DFT results

MgTiCuZn in F-43m, ε_biax = +2% in the (110) plane by SevenNet-l3i5 (machine-learned potential) → strain energy E_s 5.780 meV per atom, mean biaxial stress (tension positive) 2.865 GPa
Mg3Y6Al2In in Immm, applied [010]–[001] shear of +3% by PBEsol → wavenumber of the lowest-lying optical phonon at the Brillouin zone centre (negative if imaginary) 49.88 cm-1